Computed values

r2SCAN meta-GGA predicts that Si: the Si(001) surface with 2 N, 1 O and 1 H added, and 1 Si removed, structure 83b3d5 has an energy change from the start of -0.09 eV.